DFT results

[PET-OMat-S (machine-learned potential)] Ga3Al2BP6 [P3m1, No. 156]: K_0 = 85 GPa
[HSEsol] YCo3B2 [P6/mmm], at 10 GPa (remark: without LO-TO splitting): ω_max(Γ) = 661 cm-1
[DFT-PBEsol] Ti4SiSn [C2/m, No. 12]: formation energy = -0.45 eV/atom
[hybrid DFT (HSE06)] Sr4N2BrI [R-3m, No. 166]: calculated E_gap = 2.84 eV
[DFT (r2SCAN)] Cs2AgNbSe4 [Fddd, No. 70]: formation energy = -1.15 eV/atom
[DFT-PBEsol] ZnYSn2 [I4/mmm, No. 139] (remark: without LO-TO splitting): ω_max(Γ) = 181 cm-1
[MACE-MPA-0 (machine-learned potential)] SrCoRuGe2 [I-4m2, No. 119]: G_VRH = 45.02 GPa, Hill-averaged Young's modulus = 113.0 GPa, elastic modulus C11 = 142.7 GPa, elastic modulus C12 = 48.57 GPa, elastic modulus C13 = 53.85 GPa, elastic modulus C33 = 101.1 GPa
[DFT (r2SCAN)] CaCdBr2 [R-3m]: harmonic mean of the directional hole effective masses = 0.751 m_0
[DFT-PBEsol] In7As5Sb2 [I-4m2, No. 119]: V/N = 30.0 Å³/atom
[r2SCAN+D3(BJ)] CdZn4S2Te3 [R3m, No. 160]: V/N = 25.6 Å³/atom
[DFT (r2SCAN)] LaZn2Al2 [I4/mmm, No. 139]: e-ph resistivity at 300 K (I ∥ ab) = 11.57 micro-ohm cm, phonon resistivity ρ_ph parallel to c at T = 300 K = 22.75 micro-ohm cm, electron-phonon coupling constant λ = 0.280, electron mean free path at 300 K = 13.29 nm
[HISS] Mg3AuCu2 [P-3m1]: N(E) within ~0.2 eV of E_F = 0.235 states/eV per atom